Relaxed structures from a DFT study of W on Ga's site near the interface of amorphous HfO2 on amorphous InGa3Zn2O8

They can include metastable forms and reference structures, such as a clean host or a free molecule. Learned potentials proposed many of the starting structures, and made any amorphous part.

A periodic cell (Ga29Hf40In10O160WZn20, net moment 1 μB), relaxed in r2SCAN:
260
Lattice="11 0 0 0 11 0 0 0 25.96" pbc="T T T"
O 6.327 8.323 0.002
Ga 0.992 5.017 0.151
O 1.326 7.38 0.188
O 0.68 1.369 0.383
O 4.556 5.694 0.723
W 1.657 9.134 0.725
O 4.446 10.97 0.718
Zn 4.916 1.869 1.009
O 10.409 5.989 1.028
O 3.597 8.394 0.977
In 9.796 2.471 1.111
O 7.798 9.897 1.281
Zn 7.414 0.796 1.714
O 7.21 5.836 1.733
O 1.922 5.401 1.842
Zn 7.126 7.95 1.788
In 9.9 9.723 1.768
O 1.517 10.542 2.027
Ga 1.526 1.397 2.099
Zn 5.78 4.522 2.091
Ga 4.563 9.761 2.148
O 3.293 2.042 2.209
O 6.347 2.608 2.155
O 0.616 2.998 2.439
Ga 0.578 6.627 2.376
O 9.391 0.856 2.471
In 3.593 6.703 2.455
O 9.005 7.699 2.462
O 8.996 3.784 2.605
Ga 8.895 5.667 2.636
O 1.615 8.099 2.716
Zn 2.739 3.805 2.786
O 5.327 8.056 2.906
O 5.879 0.043 2.985
O 4.337 4.875 3.432
Zn 4.143 0.976 3.741
Zn 7.655 2.863 3.651
O 10.666 5.785 3.711
O 3.516 10.077 3.662
Ga 1.598 9.796 3.823
Ga 0.209 4.025 3.936
O 10.386 9.678 3.978
O 1.261 0.781 4.151
O 8.211 6.079 4.4
In 10.144 0.791 4.503
Ga 6.829 10.685 4.486
O 1.952 4.1 4.646
In 9.148 7.987 4.552
Ga 5.598 7.962 4.732
O 3.193 6.817 4.763
O 7.205 8.932 4.784
O 8.077 1.004 4.965
O 10.251 2.945 5.068
O 6.665 3.55 5.115
Ga 3.477 5.03 5.187
O 3.779 1.972 5.282
Ga 7.181 5.205 5.579
O 1.588 9.201 5.577
O 5.784 6.412 5.667
O 5.904 0.231 5.978
In 1.959 1.405 6.043
Ga 2.76 7.952 6.115
Zn 5.121 2.931 6.18
O 4.568 8.65 6.295
O 9.762 7.928 6.518
O 10.845 0.357 6.597
Zn 0.04 9.356 6.72
Ga 7.475 1.121 6.784
Ga 10.419 3.41 6.83
O 4.104 4.536 6.867
Ga 4.73 10.364 7.066
O 3.019 0.004 7.349
O 1.063 2.739 7.349
O 7.876 5.22 7.314
O 10.491 5.16 7.311
Zn 5.637 7.189 7.406
O 6.32 2.321 7.592
O 9.083 2.324 7.601
Ga 9.101 6.626 7.64
O 2.051 7.396 7.716
O 8.315 10.765 7.801
Ga 9.933 0.632 8.229
O 7.379 7.657 8.208
Zn 0.911 5.877 8.285
O 5.752 10.386 8.585
In 7.679 3.609 8.698
O 0.403 9.815 8.681
Ga 4.196 4.648 8.807
Ga 7.43 9.423 8.845
O 4.544 6.643 8.894
Ga 2.206 10.345 8.877
Zn 1.757 2.662 9.058
Zn 5.467 1.502 9.171
O 3.765 2.846 9.152
O 10.196 6.902 9.228
Ga 2.846 7.38 9.457
O 5.996 4.607 9.625
O 2.363 5.446 9.605
O 3.455 9.17 9.558
O 1.955 0.774 9.965
Ga 10.716 8.689 10.024
O 9.921 1.008 10.058
O 7.176 2.029 10.09
O 8.937 9.329 10.121
In 6.319 6.639 10.189
O 8.861 4.155 10.453
O 6.42 8.834 10.476
O 1.34 7.828 10.605
Ga 9.554 5.866 10.69
Ga 4.851 9.874 10.666
O 4.847 0.694 10.784
O 1.129 3.132 10.792
Ga 8.311 0.919 11.018
Zn 0.508 0.441 11.156
In 3.326 1.989 11.213
O 8.142 6.856 11.179
Ga 1.843 4.801 11.426
Zn 7.204 3.456 11.547
O 3.542 4.02 11.69
O 10.974 5.317 11.694
Ga 7.95 8.802 11.681
O 5.061 6.69 11.857
O 0.079 9.601 11.855
In 10.26 3.134 12.023
O 7.702 10.67 12.218
O 4.497 9.359 12.378
O 8.336 2.096 12.507
Ga 4.732 5.067 12.521
Ga 1.134 8.037 12.493
O 10.966 1.282 12.827
O 2.104 6.316 12.821
O 2.796 0.928 12.917
O 6.238 4.137 12.972
Zn 5.684 8.058 13.179
O 1.278 3.716 13.351
O 10.581 7.403 13.395
O 7.585 8.236 13.372
Zn 10.351 10.4 13.466
Zn 3.449 10.214 13.629
O 9.698 4.194 13.806
Hf 0.243 5.516 13.874
Hf 7.41 0.805 14.087
Hf 1.552 1.929 14.103
O 2.1 8.617 14.051
O 4.29 5.242 14.366
Zn 8.916 7.447 14.52
O 5.722 2.026 14.693
Hf 3.172 6.925 14.703
O 8.909 10.667 14.745
Hf 5.73 4.017 15.036
O 4.912 7.94 14.954
O 0.516 10.785 15.045
O 6.106 10.614 15.248
O 8.464 2.131 15.341
O 1.656 5.672 15.368
O 3.032 2.442 15.484
O 3.284 10.58 15.519
O 7.321 5.064 15.581
O 10.065 5.951 15.611
O 0.402 2.175 15.77
Hf 9.122 4.087 15.804
Hf 9.933 0.841 16.115
Hf 4.585 0.989 16.098
O 7.94 7.872 16.135
Hf 1.557 9.463 16.151
Hf 6.16 8.86 16.396
O 2.706 7.684 16.592
O 10.987 8.108 16.683
O 5.395 3.955 17.017
O 10.948 4.115 17.047
Hf 1.826 2.991 17.145
Hf 0.677 6.207 17.076
O 5.474 7.194 17.544
O 10.116 10.379 17.507
O 5.941 1.224 17.586
O 8.429 4.26 17.71
Hf 9.127 8.494 17.712
Hf 6.847 5.63 17.785
O 9.509 1.815 17.9
O 3.488 1.87 17.877
O 4.926 9.727 17.887
O 7.479 9.699 17.858
O 2.118 10.118 17.89
O 2.181 4.821 18.009
Hf 3.692 8.079 18.423
O 1.041 1.811 18.575
O 8.244 6.845 18.654
Hf 5.27 2.86 18.791
Hf 10.053 3.631 18.895
O 10.757 5.75 18.904
O 1.656 7.503 18.951
Hf 6.368 10.941 19.158
Hf 10.035 0.393 19.275
Hf 2.65 0.516 19.318
O 6.051 4.793 19.4
O 10.149 8.427 19.498
O 3.829 6.465 19.674
O 6.903 2.117 19.778
Hf 1.773 5.607 19.915
O 4.612 0.941 19.983
O 3.241 9.425 20.067
O 8.289 10.803 20.068
O 8.847 4.523 20.238
O 0.763 10.787 20.184
O 0.713 3.893 20.343
O 4.168 3.444 20.413
Hf 9.459 6.503 20.426
O 9.839 2.064 20.479
Hf 0.984 8.758 20.455
O 6.065 9.723 20.862
O 2.35 1.601 21.161
Hf 4.741 5.324 21.167
O 0.422 6.815 21.248
Hf 7.631 3.245 21.282
O 8.01 7.668 21.272
Hf 0.541 2.288 21.55
O 2.649 5.571 21.734
Hf 7.968 9.623 21.745
O 10.117 9.515 21.81
Hf 4.339 9.039 21.877
Hf 4.228 1.998 21.976
O 6.64 4.894 21.96
O 5.271 7.17 22.033
O 2.306 8.445 22.112
O 9.138 5.717 22.421
O 6.248 2.13 22.486
O 4.239 10.963 22.543
O 8.729 2.848 22.942
O 4.254 3.933 22.884
Hf 7.267 6.647 22.931
O 0.463 3.468 23.143
Hf 1.668 6.774 23.061
O 0.441 0.904 23.3
O 8.497 10.856 23.369
O 7.139 8.669 23.453
Hf 10.464 10.177 23.591
O 0.328 8.3 23.834
Hf 9.667 4.455 23.909
O 3.158 1.686 24.097
O 4.265 8.943 24.054
O 3.209 6.318 24.31
Hf 7.205 2.16 24.373
O 0.323 5.805 24.405
O 5.879 5.932 24.479
Hf 4.04 10.895 24.61
O 6.081 0.32 24.67
Hf 1.275 2.257 24.679
O 8.647 6.489 24.724
Hf 4.225 4.439 24.773
O 8.066 3.903 25.084
Hf 7.453 9.885 25.126
O 9.414 9.291 25.173
Hf 4.657 7.415 25.327
O 2.08 10.198 25.276
O 5.491 2.96 25.387
Hf 10.329 7.455 25.373
O 2.378 3.892 25.465
O 10.733 3.624 25.595
Zn 7.298 5.495 25.828
O 8.284 1.268 25.881

A periodic cell (Ga29Hf40In10O160WZn20, charge +2, net moment 1 μB), relaxed in r2SCAN:
260
Lattice="11 0 0 0 11 0 0 0 25.96" pbc="T T T"
Ga 1.034 5.072 0.116
O 1.59 7.376 0.078
O 6.186 8.412 0.207
O 0.714 1.248 0.45
O 4.49 0.04 0.605
O 4.403 5.84 0.62
W 1.882 9.053 0.736
Zn 4.793 1.97 0.788
O 3.715 8.515 1.01
O 0.02 9.01 1
In 9.912 2.41 1.133
O 10.438 6.074 1.095
O 7.202 10.272 1.39
Zn 7.398 1.201 1.647
Ga 5.279 9.725 1.664
O 1.904 5.342 1.841
O 7.145 5.511 1.775
Zn 6.898 7.456 1.815
In 9.277 9.803 1.857
O 3.238 2.058 2.072
Ga 1.562 1.239 2.163
O 1.997 10.351 2.165
O 6.023 2.289 2.376
O 8.736 7.778 2.357
O 9.322 0.821 2.526
O 0.598 2.878 2.505
Ga 0.628 6.539 2.475
In 3.653 6.602 2.464
O 8.941 3.667 2.571
Ga 8.909 5.547 2.589
Zn 2.666 3.755 2.755
Zn 6.041 4.204 2.838
O 1.725 7.963 2.753
O 5.309 7.895 2.945
O 5.238 10.614 3.34
Zn 4.506 1.422 3.479
O 4.277 4.763 3.471
O 10.601 5.699 3.716
Ga 1.242 9.595 3.761
O 10.322 9.553 3.859
Ga 0.191 3.935 3.973
O 1.195 0.643 4.085
Zn 8.194 2.799 4.132
O 8.142 6.038 4.293
In 9.053 7.911 4.537
Ga 6.663 10.681 4.486
In 10.115 0.65 4.593
O 1.899 3.979 4.668
Ga 5.626 7.955 4.75
O 6.601 3.643 4.839
O 3.111 6.697 4.793
O 7.205 8.954 4.774
O 8.022 0.94 4.984
O 10.08 2.923 5.068
O 3.836 1.964 5.153
Ga 3.409 4.93 5.224
O 1.638 9.175 5.492
Ga 7.167 5.213 5.584
O 5.795 6.412 5.694
In 2.049 1.31 5.948
O 5.892 0.198 6.062
Ga 2.753 7.878 6.115
Zn 5.143 2.882 6.171
O 4.541 8.629 6.251
O 9.802 7.833 6.456
O 10.839 0.224 6.561
Zn 0.106 9.224 6.765
Ga 7.464 0.985 6.874
Ga 10.438 3.33 6.876
O 4.127 4.47 6.86
Ga 4.726 10.294 7.132
O 1.089 2.609 7.265
O 7.934 5.135 7.251
O 10.53 5.087 7.32
O 3.014 10.958 7.331
Zn 5.643 7.171 7.436
O 6.371 2.326 7.54
O 9.118 2.224 7.619
Ga 9.126 6.574 7.639
O 1.999 7.431 7.724
O 8.355 10.653 7.821
O 7.411 7.59 8.202
Ga 9.977 0.516 8.254
Zn 0.906 5.85 8.329
O 5.789 10.353 8.614
In 7.722 3.567 8.701
O 0.38 9.806 8.688
Ga 4.2 4.62 8.816
O 4.537 6.617 8.891
Ga 7.453 9.345 8.887
Ga 2.203 10.323 8.883
Zn 1.757 2.613 9.009
O 3.77 2.813 9.131
Zn 5.455 1.528 9.169
O 10.207 6.869 9.222
Ga 2.847 7.366 9.466
O 3.475 9.155 9.527
O 6.014 4.578 9.594
O 2.372 5.434 9.603
O 1.946 0.752 9.955
O 9.914 0.955 10.072
O 7.175 1.996 10.07
Ga 10.722 8.67 10.063
In 6.314 6.591 10.225
O 8.946 9.273 10.159
O 8.865 4.133 10.454
O 6.424 8.784 10.492
O 1.35 7.825 10.614
O 1.12 3.11 10.74
Ga 9.552 5.849 10.698
Ga 4.866 9.859 10.664
O 4.839 0.68 10.771
Ga 8.302 0.889 11.026
Zn 0.511 0.434 11.171
In 3.31 1.964 11.209
O 8.138 6.822 11.207
Ga 1.834 4.759 11.422
Zn 7.182 3.433 11.536
O 3.547 3.999 11.662
O 10.981 5.302 11.688
Ga 7.948 8.766 11.72
O 5.029 6.675 11.861
O 0.096 9.593 11.878
In 10.245 3.126 12.014
O 7.698 10.641 12.231
O 4.488 9.347 12.372
O 8.307 2.083 12.503
Ga 4.701 5.054 12.533
Ga 1.138 8.027 12.512
O 10.936 1.281 12.824
O 2.112 6.311 12.839
O 2.762 0.908 12.911
O 6.241 4.156 12.957
Zn 5.662 8.042 13.183
O 1.286 3.705 13.307
O 10.574 7.384 13.391
O 7.566 8.205 13.409
Zn 10.342 10.398 13.475
Zn 3.441 10.205 13.622
O 9.708 4.185 13.814
Hf 0.252 5.506 13.868
Hf 7.401 0.805 14.089
Hf 1.521 1.919 14.094
O 2.088 8.613 14.08
O 4.3 5.233 14.382
Zn 8.898 7.394 14.538
O 5.711 2.042 14.688
Hf 3.169 6.912 14.717
O 8.91 10.677 14.757
Hf 5.78 4.035 15.017
O 4.903 7.941 14.969
O 0.53 10.837 15.054
O 6.094 10.623 15.247
O 8.437 2.141 15.35
O 1.661 5.645 15.381
O 2.995 2.424 15.472
O 3.29 10.568 15.519
O 7.366 5.079 15.58
O 10.079 5.956 15.613
O 0.34 2.254 15.741
Hf 9.155 4.075 15.815
Hf 9.924 0.868 16.115
Hf 4.569 1.005 16.077
Hf 1.557 9.485 16.142
O 7.932 7.857 16.171
Hf 6.162 8.87 16.389
O 2.68 7.68 16.607
O 10.978 8.132 16.691
O 5.42 4.014 17.009
Hf 1.819 3.034 17.119
O 10.958 4.152 17.083
Hf 0.679 6.236 17.069
O 10.126 10.408 17.512
O 5.926 1.253 17.57
O 5.473 7.218 17.554
O 8.449 4.3 17.731
Hf 9.13 8.528 17.714
Hf 6.866 5.666 17.776
O 7.486 9.744 17.843
O 9.505 1.845 17.904
O 3.484 1.915 17.86
O 4.932 9.745 17.905
O 2.128 10.137 17.894
O 2.189 4.847 18.023
Hf 3.691 8.102 18.412
O 1.047 1.853 18.558
O 8.25 6.892 18.69
Hf 5.267 2.908 18.75
Hf 10.06 3.664 18.906
O 10.771 5.798 18.927
O 1.656 7.54 18.975
Hf 6.347 10.965 19.125
Hf 10.005 0.412 19.279
Hf 2.62 0.568 19.286
O 6.088 4.82 19.415
O 10.137 8.502 19.536
O 3.834 6.5 19.675
O 6.892 2.16 19.75
Hf 1.767 5.634 19.905
O 4.593 0.988 19.967
O 3.214 9.438 20.086
O 8.253 10.835 20.084
O 0.744 10.832 20.187
O 8.879 4.584 20.274
O 4.147 3.504 20.368
O 0.708 3.922 20.382
Hf 9.454 6.569 20.429
O 9.842 2.092 20.466
Hf 0.999 8.809 20.45
O 6.037 9.756 20.864
O 2.332 1.634 21.173
Hf 7.612 3.311 21.226
Hf 4.733 5.375 21.157
O 0.393 6.889 21.279
O 8.013 7.732 21.329
Hf 0.526 2.315 21.562
O 2.619 5.649 21.733
Hf 7.922 9.684 21.752
Hf 4.236 2.04 21.883
Hf 4.316 9.071 21.855
O 10.039 9.648 21.898
O 6.636 4.951 21.975
O 5.263 7.213 22.046
O 2.244 8.532 22.18
O 6.256 2.187 22.448
O 4.223 0.018 22.498
O 9.136 5.782 22.495
O 4.234 3.95 22.843
O 8.767 2.87 22.867
Hf 7.267 6.671 22.957
Hf 1.607 6.841 23.046
O 0.483 3.48 23.184
O 0.402 0.92 23.381
O 8.384 10.937 23.45
O 7.081 8.702 23.513
Hf 10.346 10.261 23.691
Hf 9.71 4.463 23.883
O 0.18 8.399 23.955
O 4.275 8.999 24.036
O 3.128 1.726 24.155
O 3.215 6.321 24.186
Hf 7.279 2.164 24.268
O 0.278 5.881 24.461
O 5.877 5.978 24.494
Hf 4.03 10.949 24.537
O 6.057 0.421 24.593
Hf 1.264 2.259 24.735
Hf 4.204 4.458 24.723
O 8.562 6.591 24.853
O 8.104 3.918 24.994
Hf 7.303 9.931 25.093
O 5.566 3.06 25.345
Hf 4.587 7.393 25.255
O 2.128 10.119 25.292
O 2.385 3.918 25.449
O 9.232 9.415 25.422
Hf 10.237 7.513 25.477
O 10.777 3.642 25.645
Zn 7.197 5.344 25.831
O 8.347 1.359 25.885

A periodic cell (Ga29Hf40In10O160WZn20, charge +1, net moment 2 μB), relaxed in r2SCAN:
260
Lattice="11 0 0 0 11 0 0 0 25.96" pbc="T T T"
O 6.357 8.273 0.004
Ga 0.89 4.883 0.139
O 0.791 1.334 0.452
O 4.568 0.002 0.593
O 4.471 5.773 0.599
O 0.693 7.921 0.638
Zn 4.727 1.967 0.817
O 3.631 8.367 0.889
W 1.919 9.374 0.915
O 10.253 5.877 0.986
In 9.8 2.399 1.148
O 7.409 10.079 1.379
Zn 7.247 1.002 1.714
O 1.843 5.477 1.681
O 7.107 5.742 1.788
Zn 6.964 7.82 1.812
In 9.434 9.851 1.908
O 0.475 10.236 1.881
O 3.203 2.114 2.105
Ga 4.629 9.837 2.055
Ga 1.513 1.278 2.199
Ga 0.531 6.73 2.232
O 6.03 2.402 2.304
O 8.901 7.805 2.347
In 3.611 6.658 2.38
O 0.56 2.971 2.473
O 8.846 3.725 2.518
Ga 8.896 5.609 2.508
O 2.807 10.263 2.467
O 9.202 0.921 2.611
Zn 2.607 3.865 2.672
Zn 6.054 4.33 2.74
O 1.723 8.008 2.877
O 5.194 8.109 2.925
O 5.485 10.925 3.303
O 4.26 4.841 3.404
Zn 4.572 1.658 3.53
O 10.616 5.831 3.578
Ga 1.222 9.646 3.75
Ga 0.165 4.083 3.925
O 1.195 0.664 4.034
Zn 8.142 2.792 4.044
O 10.246 9.604 4.098
O 8.187 6.021 4.287
In 10.111 0.726 4.609
O 1.891 4.181 4.578
In 9.056 7.893 4.552
Ga 6.734 10.658 4.581
O 7.147 8.894 4.745
O 6.571 3.655 4.818
O 3.323 6.841 4.811
Ga 5.508 7.926 4.751
O 10.085 3.014 5.026
O 8.034 0.979 5.053
O 3.802 2.035 5.194
Ga 3.436 5.023 5.18
O 1.659 9.283 5.521
Ga 7.198 5.204 5.559
O 5.846 6.421 5.697
In 2.041 1.273 5.962
O 5.917 0.207 6.121
Ga 2.754 7.965 6.121
Zn 5.128 2.947 6.2
O 4.561 8.667 6.317
O 9.794 7.857 6.485
O 10.888 0.314 6.578
Zn 0.067 9.287 6.71
Ga 10.453 3.368 6.837
O 4.108 4.541 6.844
Ga 7.48 1.043 6.912
O 1.126 2.687 7.22
O 7.932 5.16 7.25
Ga 4.752 10.32 7.195
O 10.528 5.119 7.324
O 3.045 -0.001 7.37
Zn 5.673 7.184 7.431
O 9.14 2.268 7.624
O 6.369 2.377 7.556
Ga 9.129 6.592 7.649
O 2.013 7.454 7.718
O 8.377 10.691 7.839
O 7.423 7.613 8.227
Ga 9.999 0.56 8.269
Zn 0.921 5.88 8.304
In 7.738 3.608 8.707
O 0.373 9.83 8.675
O 5.814 10.388 8.678
Ga 4.2 4.663 8.799
O 4.551 6.65 8.893
Ga 7.476 9.37 8.902
Ga 2.195 10.341 8.888
Zn 1.754 2.65 8.98
O 3.767 2.857 9.12
Zn 5.451 1.597 9.19
O 10.216 6.889 9.235
Ga 2.861 7.398 9.456
O 3.484 9.189 9.53
O 6.017 4.605 9.597
O 2.379 5.468 9.595
O 1.927 0.783 9.944
Ga 10.731 8.683 10.048
O 9.922 0.99 10.091
O 7.188 2.025 10.072
In 6.321 6.615 10.228
O 8.959 9.298 10.173
O 8.876 4.15 10.469
O 6.436 8.795 10.508
O 1.365 7.853 10.609
O 1.139 3.138 10.732
Ga 9.562 5.868 10.704
Ga 4.893 9.904 10.653
O 4.829 0.73 10.778
Ga 8.302 0.908 11.03
Zn 0.516 0.441 11.181
In 3.283 1.997 11.2
O 8.147 6.835 11.22
Ga 1.845 4.798 11.403
Zn 7.196 3.45 11.546
O 3.545 4.025 11.666
O 10.993 5.317 11.688
Ga 7.957 8.779 11.725
O 5.039 6.695 11.872
O 0.101 9.605 11.878
In 10.26 3.131 12.006
O 7.689 10.658 12.229
O 4.516 9.389 12.367
O 8.312 2.092 12.511
Ga 4.712 5.069 12.53
Ga 1.144 8.041 12.507
O 10.945 1.292 12.836
O 2.114 6.323 12.831
O 2.758 0.919 12.901
O 6.235 4.154 12.963
Zn 5.669 8.072 13.183
O 1.286 3.712 13.318
O 10.583 7.398 13.392
O 7.574 8.226 13.413
Zn 10.344 10.4 13.474
Zn 3.447 10.221 13.616
O 9.708 4.191 13.802
Hf 0.252 5.514 13.864
Hf 7.402 0.805 14.087
Hf 1.537 1.932 14.1
O 2.104 8.623 14.068
O 4.29 5.237 14.378
Zn 8.909 7.417 14.537
O 5.714 2.031 14.683
Hf 3.171 6.92 14.71
O 8.906 10.674 14.752
Hf 5.751 4.024 15.02
O 4.903 7.948 14.964
O 0.516 10.807 15.053
O 8.45 2.139 15.345
O 6.099 10.619 15.261
O 1.656 5.659 15.372
O 3.015 2.443 15.476
O 3.288 10.582 15.515
O 7.336 5.075 15.578
O 10.066 5.961 15.605
O 0.376 2.208 15.761
Hf 9.133 4.088 15.798
Hf 9.924 0.855 16.114
Hf 4.578 1.003 16.085
Hf 1.559 9.477 16.139
O 7.927 7.867 16.16
Hf 6.155 8.865 16.403
O 2.684 7.678 16.601
O 10.979 8.126 16.688
O 5.403 3.962 17.005
Hf 1.82 3.019 17.13
O 10.948 4.137 17.053
Hf 0.674 6.227 17.069
O 5.46 7.193 17.543
O 10.104 10.396 17.513
O 5.924 1.221 17.588
O 8.435 4.275 17.712
Hf 9.122 8.51 17.715
Hf 6.849 5.643 17.776
O 9.499 1.831 17.903
O 3.477 1.893 17.868
O 4.926 9.717 17.922
O 7.476 9.719 17.871
O 2.118 10.138 17.884
O 2.177 4.84 18.018
Hf 3.68 8.081 18.416
O 1.035 1.85 18.574
O 8.238 6.859 18.668
Hf 5.26 2.873 18.767
Hf 10.051 3.646 18.888
O 10.754 5.77 18.906
O 1.642 7.523 18.966
Hf 6.353 10.942 19.166
Hf 10.003 0.405 19.277
Hf 2.623 0.545 19.298
O 6.051 4.798 19.393
O 10.124 8.463 19.523
O 3.822 6.484 19.682
O 6.889 2.122 19.765
Hf 1.76 5.627 19.912
O 4.591 0.958 19.974
O 3.204 9.424 20.079
O 8.275 10.816 20.109
O 8.848 4.54 20.244
O 0.738 10.814 20.177
O 4.144 3.47 20.387
O 0.699 3.913 20.365
Hf 9.448 6.518 20.417
O 9.817 2.084 20.481
Hf 0.967 8.788 20.463
O 6.067 9.726 20.894
O 2.329 1.618 21.164
Hf 7.623 3.252 21.247
Hf 4.728 5.338 21.161
O 0.39 6.839 21.251
O 8.012 7.681 21.295
Hf 0.523 2.306 21.547
O 2.625 5.62 21.741
Hf 4.314 9.044 21.84
Hf 7.978 9.62 21.774
Hf 4.214 2.027 21.928
O 6.636 4.9 21.941
O 10.124 9.548 21.875
O 5.263 7.185 22.04
O 2.233 8.493 22.167
O 6.234 2.155 22.466
O 9.146 5.718 22.454
O 4.223 10.985 22.481
O 8.716 2.829 22.93
O 4.216 3.957 22.861
Hf 7.251 6.632 22.933
Hf 1.594 6.8 23.052
O 0.45 3.452 23.166
O 0.44 0.865 23.331
O 7.202 8.661 23.511
O 8.53 10.813 23.482
Hf 10.454 10.173 23.677
Hf 9.631 4.415 23.907
O 0.192 8.256 23.916
O 4.282 8.968 23.997
O 3.158 1.677 24.094
Hf 7.198 2.162 24.334
O 3.108 6.377 24.316
O 5.824 5.898 24.418
O 0.294 5.815 24.511
Hf 4.089 10.904 24.521
O 6.111 0.318 24.555
Hf 1.282 2.202 24.69
O 8.481 6.435 24.745
Hf 4.16 4.475 24.756
O 8.034 3.885 25.077
Hf 7.418 9.91 25.173
O 5.479 3.001 25.322
Hf 4.666 7.41 25.251
O 2.118 10.152 25.289
O 2.342 3.855 25.448
Hf 10.126 7.382 25.381
O 9.451 9.373 25.534
O 10.687 3.502 25.578
O 8.247 1.274 25.912
Zn 7.101 5.365 25.871
